Simulation summary

- sodium metaantimonate (NaSbO3) (space group Cmcm), (010) slab: r2SCAN ionization potential 3.88 eV
- BiRuF7 (space group P21/c): r²SCAN+rVV10 (remark: the magnetic order is undecided) magnetic moment 0.00 Bohr magnetons per atom
- Mn2ThGeSi (space group I4mm): r2SCAN magnetic moment 0.00 Bohr magnetons per atom
- BiSbSe3 (100) (space group P21/m): r²SCAN+rVV10 surface energy per unit area 0.23 J m⁻²
- RbTlFeCrVO9P (space group C2/m): r2SCAN volume per atom 14.7 Å3/atom
- La2ZrO5 (space group Pmmn): r2SCAN volume per atom 16.2 Å3/atom
- TaGa2Se5 (space group C2): r²SCAN+rVV10 theoretical direct gap E_g^dir 0.14 eV
- SnFe7Nb4 (space group P-3m1): PBEsol formation energy -0.13 eV atom⁻¹
- Li2CuVO4 (space group Pna21): r²SCAN+U volume per atom 10.8 Å3/atom
- Ir3La3O11 (space group Pn-3): r2SCAN tensile strain at maximum stress 19 %, σ_ideal for tension along a cube edge 22.2 GPa
- BiY3O6 (space group R-3m): r²SCAN+rVV10 formation energy -3.12 eV atom⁻¹
- Ru2Cr2O11 (space group R32): r²SCAN+U+rVV10 modulus of rigidity (G) 33 GPa, tensile modulus 75 GPa